* BaSrMo2O8 (I-4m2): r2SCAN (remark: signs depend on the cell's orientation) piezoelectric matrix element e15 (stress-charge form) 0.06 C m⁻², piezoelectric matrix element e31 (stress-charge form) 0.01 C m⁻²
* defect chalcopyrite CdAl2Se4 (I-4): r²SCAN+rVV10 and r²SCAN (remark: signs depend on the cell's orientation) piezoelectric matrix element e14 (stress-charge form) -0.21 C m⁻², piezoelectric matrix element e15 (stress-charge form) -0.06 C m⁻², piezoelectric matrix element e31 (stress-charge form) -0.04 C m⁻², piezoelectric matrix element e36 (stress-charge form) -0.20 C m⁻²
* Cd2Si2As3P (C2): r2SCAN (remark: signs depend on the cell's orientation) piezoelectric matrix element e14 (stress-charge form) 0.12 C m⁻², piezoelectric matrix element e16 (stress-charge form) 0.01 C m⁻², piezoelectric matrix element e21 (stress-charge form) 0.12 C m⁻², piezoelectric matrix element e22 (stress-charge form) -0.03 C m⁻², piezoelectric matrix element e23 (stress-charge form) -0.15 C m⁻², piezoelectric matrix element e25 (stress-charge form) -0.07 C m⁻²
* Bi6CoO8(SO4)2 (C2): r²SCAN+U and HSE06 (remark: signs depend on the cell's orientation) piezoelectric matrix element e34 (stress-charge form) 0.49 C m⁻², piezoelectric matrix element e36 (stress-charge form) 0.12 C m⁻²
* BaGa2O4 (Cmc21): r2SCAN (remark: signs depend on the cell's orientation) piezoelectric matrix element e15 (stress-charge form) -0.05 C m⁻², piezoelectric matrix element e24 (stress-charge form) 0.03 C m⁻², piezoelectric matrix element e31 (stress-charge form) 0.06 C m⁻², piezoelectric matrix element e32 (stress-charge form) -0.22 C m⁻², piezoelectric matrix element e33 (stress-charge form) 0.79 C m⁻²
* MgCdSe2 (Cm): r²SCAN+rVV10 and r²SCAN (remark: signs depend on the cell's orientation) piezoelectric matrix element e31 (stress-charge form) -0.23 C m⁻², piezoelectric matrix element e32 (stress-charge form) 0.10 C m⁻², piezoelectric matrix element e33 (stress-charge form) 0.14 C m⁻², piezoelectric matrix element e35 (stress-charge form) -0.02 C m⁻²
* HfV2O6 (Cm): r²SCAN+U and HSE06 (remark: signs depend on the cell's orientation) piezoelectric matrix element e31 (stress-charge form) -0.16 C m⁻², piezoelectric matrix element e32 (stress-charge form) 0.67 C m⁻², piezoelectric matrix element e33 (stress-charge form) 1.03 C m⁻², piezoelectric matrix element e35 (stress-charge form) 0.53 C m⁻²
* ferroelectric PbBi2Nb2O9: r2SCAN (remark: signs depend on the cell's orientation) piezoelectric matrix element e15 (stress-charge form) 2.63 C m⁻², piezoelectric matrix element e24 (stress-charge form) 6.18 C m⁻², piezoelectric matrix element e31 (stress-charge form) 1.35 C m⁻², piezoelectric matrix element e32 (stress-charge form) 3.28 C m⁻², piezoelectric matrix element e33 (stress-charge form) 5.32 C m⁻²
* Fe2Se3S (Pm): r2SCAN (remark: signs depend on the cell's orientation) piezoelectric matrix element e31 (stress-charge form) 0.01 C m⁻², piezoelectric matrix element e32 (stress-charge form) -0.02 C m⁻², piezoelectric matrix element e33 (stress-charge form) -0.07 C m⁻², piezoelectric matrix element e35 (stress-charge form) -0.06 C m⁻²
* Fe2P-type BaI2: r²SCAN+rVV10 and r²SCAN (remark: signs depend on the cell's orientation) piezoelectric matrix element e11 (stress-charge form) -0.43 C m⁻²
* YScO3 (P6_3cm): r2SCAN (remark: signs depend on the cell's orientation) piezoelectric matrix element e15 (stress-charge form) 0.01 C m⁻², piezoelectric matrix element e31 (stress-charge form) -0.10 C m⁻², piezoelectric matrix element e33 (stress-charge form) -0.38 C m⁻²
* Bi2MgTiO6 (P1): r2SCAN (remark: signs depend on the cell's orientation) piezoelectric matrix element e11 (stress-charge form) -3.12 C m⁻², piezoelectric matrix element e12 (stress-charge form) -1.02 C m⁻², piezoelectric matrix element e13 (stress-charge form) -0.17 C m⁻², piezoelectric matrix element e14 (stress-charge form) -0.47 C m⁻², piezoelectric matrix element e15 (stress-charge form) 1.72 C m⁻², piezoelectric matrix element e16 (stress-charge form) -0.48 C m⁻²
* delta-TaON: r2SCAN (remark: signs depend on the cell's orientation) piezoelectric matrix element e15 (stress-charge form) -1.65 C m⁻², piezoelectric matrix element e31 (stress-charge form) -1.66 C m⁻², piezoelectric matrix element e33 (stress-charge form) -1.18 C m⁻²
* ZrTi2O6 (Cm): r2SCAN (remark: signs depend on the cell's orientation) piezoelectric matrix element e11 (stress-charge form) 0.43 C m⁻², piezoelectric matrix element e12 (stress-charge form) 0.48 C m⁻², piezoelectric matrix element e13 (stress-charge form) 0.33 C m⁻², piezoelectric matrix element e15 (stress-charge form) 0.96 C m⁻², piezoelectric matrix element e24 (stress-charge form) 2.93 C m⁻², piezoelectric matrix element e26 (stress-charge form) 1.29 C m⁻²
* ScGeSbO6 (P4_2nm): r2SCAN (remark: signs depend on the cell's orientation) piezoelectric matrix element e15 (stress-charge form) 0.13 C m⁻², piezoelectric matrix element e31 (stress-charge form) 0.05 C m⁻², piezoelectric matrix element e33 (stress-charge form) -0.01 C m⁻²
* BaS3O9 (P2_1): r2SCAN (remark: signs depend on the cell's orientation) piezoelectric matrix element e34 (stress-charge form) 0.10 C m⁻², piezoelectric matrix element e36 (stress-charge form) -0.05 C m⁻²
* Cu2CrSe4 (I-42m): r²SCAN+rVV10 and r²SCAN (remark: signs depend on the cell's orientation) piezoelectric matrix element e14 (stress-charge form) -0.10 C m⁻², piezoelectric matrix element e36 (stress-charge form) 0.07 C m⁻²
* W2SeS3 (P-6m2): r²SCAN+rVV10 and r²SCAN (remark: signs depend on the cell's orientation) piezoelectric matrix element e22 (stress-charge form) 0.00 C m⁻²
* La4As2O4S5 (P1): r2SCAN (remark: signs depend on the cell's orientation) piezoelectric matrix element e31 (stress-charge form) 0.11 C m⁻², piezoelectric matrix element e32 (stress-charge form) -0.08 C m⁻², piezoelectric matrix element e33 (stress-charge form) -0.11 C m⁻², piezoelectric matrix element e34 (stress-charge form) -0.34 C m⁻², piezoelectric matrix element e35 (stress-charge form) 0.33 C m⁻², piezoelectric matrix element e36 (stress-charge form) -0.16 C m⁻²
* CaMg2WN4 (Pmn21): r2SCAN (remark: signs depend on the cell's orientation) piezoelectric matrix element e15 (stress-charge form) 0.11 C m⁻², piezoelectric matrix element e24 (stress-charge form) 0.40 C m⁻², piezoelectric matrix element e31 (stress-charge form) 0.57 C m⁻², piezoelectric matrix element e32 (stress-charge form) 0.35 C m⁻², piezoelectric matrix element e33 (stress-charge form) -1.18 C m⁻²
* Li3TaO4 (Pmn21): r2SCAN (remark: signs depend on the cell's orientation) piezoelectric matrix element e15 (stress-charge form) -0.15 C m⁻², piezoelectric matrix element e24 (stress-charge form) -0.16 C m⁻², piezoelectric matrix element e31 (stress-charge form) -0.30 C m⁻², piezoelectric matrix element e32 (stress-charge form) -0.25 C m⁻², piezoelectric matrix element e33 (stress-charge form) 1.28 C m⁻²
* Ag3AuSe2 (R32): r2SCAN (remark: signs depend on the cell's orientation) piezoelectric matrix element e11 (stress-charge form) 0.21 C m⁻², piezoelectric matrix element e14 (stress-charge form) -0.11 C m⁻²
* CuGaGeS4 (I-4): r2SCAN (remark: signs depend on the cell's orientation) piezoelectric matrix element e14 (stress-charge form) 0.09 C m⁻², piezoelectric matrix element e15 (stress-charge form) 0.08 C m⁻², piezoelectric matrix element e31 (stress-charge form) 0.01 C m⁻², piezoelectric matrix element e36 (stress-charge form) 0.12 C m⁻²
* AgVP2Se6 (P1): r²SCAN+rVV10 and HSE06 (remark: signs depend on the cell's orientation) piezoelectric matrix element e31 (stress-charge form) -0.02 C m⁻², piezoelectric matrix element e32 (stress-charge form) 0.00 C m⁻², piezoelectric matrix element e33 (stress-charge form) -0.03 C m⁻², piezoelectric matrix element e34 (stress-charge form) -0.03 C m⁻², piezoelectric matrix element e35 (stress-charge form) 0.00 C m⁻², piezoelectric matrix element e36 (stress-charge form) 0.01 C m⁻²